tetragonal In$_{4}$AgTi$_{2}$ in I4/mmm
functional: r2SCAN
formation energy: -0.1 eV atom⁻¹

Li3Mg5SnAs3 in R3m
functional: r2SCAN
energy spacing of the two uppermost valence bands: 0.00 eV

monoclinic Ca$_{3}$Na$_{2}$Br$_{8}$ in C2/m
functional: r²SCAN+rVV10
average Bader volume per Na atom: 10.0 Å³
average Bader volume per Ca atom: 13.6 Å³
average Bader volume per Br atom: 42.7 Å³

CeEuCo4Si4 in P4/mmm
functional: r2SCAN
magnetisation μ$_{0M}$: 0.43 T
spin polarisation P(E$_{F}$): -50 %

La4YMg in P4/mmm
functional: r2SCAN
Fermi-level density of states: 0.89 per eV per atom

La6Sb2AsSe3 in C2/m
functional: r²SCAN+rVV10
mean atomic volume: 31 Å3/atom

rhombohedral NbLaBa$_{2}$O$_{6}$ in R-3
functional: r2SCAN
La NQCC (absolute value): 36.2 MHz
maximum lanthanum nuclear quadrupole resonance (NQR) frequency: 7.76 MHz
electric field gradient (EFG) V$_{zz}$ at niobium nuclei: 0.63 ×10²¹ V/m²
EFG asymmetry (Nb): 0.00
Nb NQCC (absolute value): 4.86 MHz
maximum niobium nuclear quadrupole resonance (NQR) frequency: 0.809 MHz

trigonal InHgTeI in P3m1
functional: r²SCAN+rVV10 shifted to the HSE06 gap
long-wavelength refractive index: 2.78
electronic contribution to the dielectric constant: 7.72
optical constant n at 589 nm: 3.24
optical anisotropy Δn in the long-wavelength limit: 0.245
birefringence Δn at 589 nm: 0.444
optical absorption edge at 1 μm⁻¹ (direct transitions only): 1.59 eV

triclinic Mn$_{2}$Li$_{3}$O$_{5}$ in P-1
functional: HSE06
theoretical E$_{g}$^dir: 2.85 eV

monoclinic C$_{22}$H$_{18}$Br$_{2}$N$_{2}$O$_{8}$ in C2/m
functional: r²SCAN+rVV10
formation energy: -0.4 eV atom⁻¹

tetragonal NbTiCu$_{6}$S$_{8}$ in P-4m2
functional: r2SCAN
L* value: 57
a*: -1
b* value: -10
chroma C*: 10

CsKF3 in P21/m
functional: r²SCAN shifted to the HSE06 gap
theoretical absorption onset relative to the band gap: 0.00 eV
optical absorption edge at 10 μm⁻¹ (direct transitions only): 3.27 eV
α$_{dir}$(589 nm): 0.00 per μm
photovoltaic efficiency limit of a 0.5 μm film from direct optical transitions: 2.0 %